Calculated properties

DFT (r2SCAN) gives TiTcO4 (Cmmm, orthorhombic) a magnetization M of 0.00 μB per atom.